Relaxed structures from a DFT study of Ca on B's site at the coherent twin boundary on (111) in BP (F-43m); a rotation twin

They can include metastable forms, forms that only their symmetry keeps from distorting, and reference structures, such as a clean host or a free molecule. Many lattices were held, and may come from another functional. Learned potentials proposed many of the starting structures, and made any amorphous part.

A periodic cell with the fault and a point defect at one site (167 B, 1 Ca and 168 P atoms, charge -1), relaxed in r2SCAN:
336
Lattice="9.6139 -5.5506 0 0 11.1011 0 0 0 36.678" pbc="T T T"
Ca 9.08 -5.164 0.127
P 8.017 -2.79 1.943
P 3.232 -0.012 1.944
P 6.423 -0.005 1.941
P 1.62 2.762 1.938
P 4.822 2.766 1.939
P 8.027 2.763 1.939
P 0.015 5.541 1.939
P 3.214 5.539 1.941
P 6.426 5.548 1.944
P 1.624 8.308 1.944
P 4.808 8.323 1.941
P 0.089 11.039 2.452
B 4.828 -0.931 2.607
B 8.031 -0.932 2.599
B 3.221 1.838 2.6
B 6.426 1.842 2.604
B 1.615 4.611 2.603
B 4.822 4.611 2.599
B 0.016 7.391 2.6
B 3.218 7.383 2.607
B 6.413 7.396 2.599
B 0.026 1.863 2.669
B 8.006 4.589 2.671
B 1.716 10.109 2.698
P 4.827 -0.939 4.577
P 8.03 -0.935 4.571
P 3.222 1.839 4.567
P 6.422 1.841 4.573
P 0.017 1.874 4.606
P 1.615 4.615 4.572
P 4.823 4.612 4.571
P 7.995 4.593 4.608
P 0.016 7.388 4.567
P 3.224 7.387 4.577
P 6.423 7.39 4.568
P 1.675 10.132 4.628
B 6.429 -1.86 5.224
B 1.627 0.912 5.231
B 4.823 0.913 5.225
B 8.026 0.915 5.222
B 3.218 3.689 5.222
B 1.619 6.464 5.225
B 4.824 6.461 5.224
B 8.024 6.466 5.227
B 0.022 9.233 5.232
B 0.016 3.709 5.259
B 6.406 3.678 5.262
B 3.254 9.22 5.279
P 6.427 -1.862 7.188
P 1.621 0.915 7.188
P 4.821 0.914 7.187
P 8.026 0.915 7.186
P 0.015 3.703 7.203
P 3.219 3.69 7.186
P 6.412 3.683 7.204
P 1.617 6.466 7.187
P 4.824 6.464 7.188
P 8.025 6.466 7.187
P 0.016 9.237 7.189
P 3.239 9.229 7.214
B 8.028 -2.783 7.846
B 3.223 -0.013 7.848
B 6.424 -0.01 7.842
B 1.617 2.768 7.845
B 8.024 2.764 7.845
B 3.22 5.54 7.842
B 6.423 5.538 7.846
B 1.622 8.314 7.848
B 0.015 11.09 7.839
B 4.815 2.761 7.855
B 0.015 5.548 7.854
B 4.833 8.309 7.861
P 4.826 -2.787 9.836
P 8.025 -2.783 9.828
P 3.219 -0.009 9.829
P 6.422 -0.009 9.826
P 1.616 2.768 9.827
P 4.816 2.764 9.832
P 8.024 2.766 9.827
P 0.013 5.546 9.832
P 3.218 5.542 9.826
P 6.422 5.541 9.828
P 1.616 8.316 9.829
P 0.013 11.092 9.824
B 6.424 -1.858 10.49
B 1.615 0.917 10.485
B 4.82 0.915 10.489
B 8.023 0.917 10.488
B 0.013 3.694 10.486
B 3.216 3.693 10.488
B 6.42 3.691 10.486
B 1.616 6.468 10.489
B 4.82 6.465 10.49
B 8.025 6.467 10.485
B 0.012 9.243 10.485
B 3.219 9.241 10.487
P 8.022 -4.632 12.441
P 3.216 -1.857 12.442
P 6.421 -1.856 12.444
P 1.613 0.918 12.441
P 4.818 0.917 12.443
P 8.021 0.919 12.443
P 0.011 3.694 12.442
P 3.214 3.694 12.443
P 6.42 3.693 12.442
P 1.614 6.469 12.443
P 4.817 6.467 12.444
P 0.01 9.244 12.441
B 6.42 -3.707 13.094
B 1.612 -0.932 13.094
B 4.817 -0.932 13.096
B 8.022 -0.931 13.096
B 0.01 1.844 13.094
B 3.214 1.844 13.094
B 6.419 1.844 13.095
B 1.612 4.619 13.095
B 4.817 4.618 13.096
B 8.022 4.619 13.094
B 0.01 7.395 13.094
B 3.215 7.394 13.096
P 6.417 -3.705 15.052
P 1.61 -0.93 15.052
P 4.815 -0.93 15.053
P 8.02 -0.93 15.053
P 0.008 1.845 15.052
P 3.212 1.845 15.052
P 6.417 1.845 15.053
P 1.61 4.621 15.053
P 4.815 4.62 15.053
P 8.019 4.621 15.052
P 0.008 7.396 15.052
P 3.213 7.396 15.053
B 4.814 -2.78 15.705
B 8.019 -2.78 15.705
B 0.007 -0.005 15.704
B 3.212 -0.005 15.705
B 6.417 -0.005 15.705
B 1.609 2.771 15.705
B 4.814 2.77 15.705
B 8.019 2.771 15.705
B 0.007 5.546 15.705
B 3.212 5.546 15.705
B 6.417 5.546 15.705
B 1.61 8.321 15.705
P 4.812 -2.779 17.663
P 8.017 -2.778 17.663
P 0.005 -0.003 17.663
P 3.21 -0.003 17.663
P 6.415 -0.003 17.663
P 1.607 2.772 17.663
P 4.812 2.772 17.663
P 8.017 2.772 17.663
P 0.005 5.548 17.663
P 3.21 5.547 17.663
P 6.414 5.547 17.663
P 1.608 8.323 17.663
B 8.016 -4.628 18.315
B 3.209 -1.853 18.316
B 6.414 -1.853 18.315
B 1.607 0.922 18.315
B 4.812 0.922 18.315
B 8.016 0.922 18.315
B 0.005 3.697 18.315
B 3.209 3.697 18.315
B 6.414 3.698 18.315
B 1.607 6.473 18.315
B 4.812 6.473 18.315
B 0.005 9.248 18.315
P 8.014 -4.627 20.274
P 3.207 -1.852 20.274
P 6.412 -1.852 20.274
P 1.605 0.924 20.274
P 4.81 0.924 20.274
P 8.014 0.924 20.274
P 0.003 3.699 20.274
P 3.207 3.699 20.274
P 6.412 3.699 20.274
P 1.605 6.474 20.274
P 4.809 6.474 20.274
P 0.003 9.25 20.274
B 6.411 -3.702 20.925
B 1.604 -0.926 20.926
B 4.809 -0.926 20.926
B 8.014 -0.926 20.926
B 0.002 1.849 20.926
B 3.207 1.849 20.925
B 6.411 1.849 20.926
B 1.604 4.624 20.926
B 4.809 4.624 20.926
B 8.014 4.624 20.926
B 0.002 7.399 20.925
B 3.207 7.4 20.926
P 6.409 -3.7 22.884
P 1.602 -0.925 22.884
P 4.807 -0.924 22.884
P 8.012 -0.925 22.884
P 0 1.85 22.884
P 3.205 1.851 22.883
P 6.409 1.851 22.884
P 1.602 4.626 22.884
P 4.807 4.626 22.884
P 8.012 4.626 22.884
P 0 7.401 22.883
P 3.204 7.401 22.884
B 4.806 -2.775 23.536
B 8.011 -2.775 23.536
B -0.001 0.001 23.537
B 3.204 0.002 23.535
B 6.409 0.001 23.536
B 1.602 2.776 23.535
B 4.806 2.776 23.535
B 8.012 2.776 23.535
B 0 5.551 23.535
B 3.204 5.551 23.536
B 6.409 5.552 23.536
B 1.601 8.326 23.535
P 9.611 -5.548 25.495
P 4.803 -2.772 25.494
P 8.009 -2.773 25.494
P 3.201 0.004 25.492
P 6.407 0.002 25.493
P 9.612 0.002 25.493
P 1.601 2.778 25.493
P 4.805 2.778 25.493
P 8.01 2.777 25.493
P 3.202 5.553 25.493
P 6.407 5.554 25.494
P 1.598 8.328 25.492
B 8.009 -4.623 26.148
B 3.198 -1.845 26.141
B 6.406 -1.847 26.146
B 9.612 -1.848 26.144
B 1.599 0.928 26.148
B 4.804 0.927 26.146
B 8.009 0.927 26.147
B 3.202 3.703 26.146
B 6.408 3.703 26.143
B 9.61 3.703 26.148
B 1.6 6.478 26.146
B 4.803 6.478 26.146
P 8.006 -4.621 28.132
P 3.192 -1.842 28.12
P 6.402 -1.845 28.129
P 9.61 -1.847 28.124
P 1.597 0.931 28.132
P 4.803 0.93 28.129
P 8.007 0.928 28.13
P 3.202 3.705 28.13
P 6.407 3.705 28.123
P 9.607 3.705 28.132
P 1.597 6.479 28.13
P 4.8 6.482 28.129
B 9.609 -5.546 28.791
B 4.788 -2.763 28.773
B 8.008 -2.768 28.784
B 3.198 0.006 28.785
B 6.404 0.005 28.789
B 9.609 -0.001 28.782
B 1.598 2.782 28.786
B 4.808 2.783 28.78
B 8.005 2.778 28.786
B 3.199 5.555 28.789
B 6.403 5.553 28.784
B 1.595 8.331 28.785
P 4.781 -2.759 30.722
P 7.999 -2.768 30.74
P 3.198 0.01 30.743
P 6.402 0.006 30.749
P 9.607 -0.002 30.738
P 1.6 2.783 30.744
P 4.809 2.786 30.735
P 8.005 2.778 30.745
P 3.197 5.557 30.749
P 6.399 5.561 30.74
P 1.591 8.33 30.744
P 9.608 -5.546 30.752
B 6.372 -3.676 31.343
B 9.609 -3.692 31.398
B 1.598 -0.921 31.403
B 4.794 -0.915 31.395
B 8.005 -0.92 31.398
B 9.606 1.839 31.385
B 3.215 1.867 31.38
B 6.404 1.857 31.402
B 1.595 4.63 31.402
B 4.802 4.632 31.398
B 8.003 4.629 31.399
B 3.191 7.409 31.395
P 6.373 -3.678 33.292
P 9.607 1.842 33.341
P 3.215 1.866 33.333
P 1.598 -0.922 33.367
P 4.795 -0.91 33.36
P 8.002 -0.916 33.363
P 0.009 1.855 33.362
P 6.405 1.856 33.37
P 1.596 4.63 33.37
P 4.796 4.632 33.363
P 8.012 4.619 33.363
P 3.188 7.406 33.361
B 7.99 -4.611 33.91
B 3.199 -1.845 34.024
B 6.393 -1.826 34.003
B 9.605 -1.847 34.019
B 1.64 0.945 33.982
B 4.803 0.938 34.022
B 8.007 0.929 34.023
B 3.2 3.706 34.022
B 6.403 3.709 34.021
B 1.59 6.478 34.024
B 4.78 6.479 34.004
B 0 9.219 33.996
P 7.206 6.937 35.615
P 1.774 0.99 35.914
P 0.011 9.118 35.937
P 3.195 -1.845 35.996
P 6.365 -1.783 35.992
P 4.825 0.942 35.999
P 7.994 0.908 35.998
P 0.003 3.699 35.986
P 3.209 3.73 35.998
P 6.413 3.697 35.989
P 1.593 6.462 35.999
P 4.731 6.479 35.994
B 7.964 -2.684 36.644
B 3.255 0.003 36.648
B 6.396 0.035 36.65
B 9.604 -0.002 36.648
B 8.013 2.737 36.637
B 1.639 2.792 36.634
B 4.803 2.787 36.647
B 6.316 5.541 36.648
B 1.611 8.296 36.648
B 4.786 -2.764 36.654
B 3.166 5.552 36.65
